First-principles data

Task: estimate the r2SCAN meta-GGA result for NaSr₂Fe₂N₃ in Cc, No. 9 (cell parameters taken from NaBa₂Fe₂N₃).
Answer: mean distance to the nearest neighbour 2.149 Å and mean distance from the Sr site to its 5 nearest neighbours 2.837 Å